Computed values

With a learned potential, harmonic, on a structure that the potential relaxed and DFT didn't, we obtain for Ba3WO6 (space group R-3) a frequency of the softest zone-centre optic mode with a machine-learning interatomic potential (negative when imaginary) of 72 1/cm, a highest Γ-point phonon frequency without LO-TO splitting (machine-learning potential) of 802 1/cm, a MLIP-predicted frequency of the softest cell-doubling mode (negative for an unstable mode) of -28 1/cm, a frequency of the most unstable phonon mode with a machine-learned interatomic potential (negative, or 0 if all modes are stable) of -28 1/cm and a highest phonon frequency from a machine-learned interatomic potential of 802 1/cm.

Calculations on Nb4Al4Si4C11 (space group R-3m) with a learned potential, harmonic, on a structure that the potential relaxed and DFT didn't yield a frequency of the softest zone-centre optic mode with a machine-learning interatomic potential (negative when imaginary) of 60 1/cm, a highest Γ-point phonon frequency without LO-TO splitting (machine-learning potential) of 926 1/cm, a MLIP-predicted frequency of the softest cell-doubling mode (negative for an unstable mode) of 28 1/cm, a frequency of the most unstable phonon mode with a machine-learned interatomic potential (negative, or 0 if all modes are stable) of 0 1/cm, a highest phonon frequency from a machine-learned interatomic potential of 990 1/cm and a mean phonon frequency ⟨ω⟩ (MLIP) of 493 1/cm.

Calculations on La32CTe23 (space group I-4) (element: C) with a learned potential, harmonic, on a structure that the potential relaxed and DFT didn't yield a frequency of the softest zone-centre optic mode with a machine-learning interatomic potential (negative when imaginary) of 41 1/cm, a highest Γ-point phonon frequency without LO-TO splitting (machine-learning potential) of 313 1/cm, a MLIP-predicted frequency of the softest cell-doubling mode (negative for an unstable mode) of 27 1/cm, a frequency of the most unstable phonon mode with a machine-learned interatomic potential (negative, or 0 if all modes are stable) of 0 1/cm, a highest phonon frequency from a machine-learned interatomic potential of 313 1/cm and a mean phonon frequency ⟨ω⟩ (MLIP) of 109 1/cm.

With a learned potential, harmonic, on a structure that the potential relaxed and DFT didn't, we obtain for Lu7Pd6 intermetallic (space group P4/mmm, No. 123) a frequency of the softest zone-centre optic mode with a machine-learning interatomic potential (negative when imaginary) of 15 1/cm, a highest Γ-point phonon frequency without LO-TO splitting (machine-learning potential) of 140 1/cm, a MLIP-predicted frequency of the softest cell-doubling mode (negative for an unstable mode) of -35 1/cm, a frequency of the most unstable phonon mode with a machine-learned interatomic potential (negative, or 0 if all modes are stable) of -35 1/cm and a highest phonon frequency from a machine-learned interatomic potential of 142 1/cm.